Simulation summary

Compound & Symmetry & System & Theory & Remark & Result \\
\hline
cubic CdRuY4 & F-43m, No. 216 & - & r2SCAN & - & a-axis lattice constant 13.621 Å \\
perovskite compound SrTiO3 & - & (001)-oriented film under 0% biaxial strain, space group Cc & DD-PBE0 on r²SCAN+rVV10 geometries & not checked against measurements; its symmetry isn't settled & calculated band gap Eg 3.44 eV \\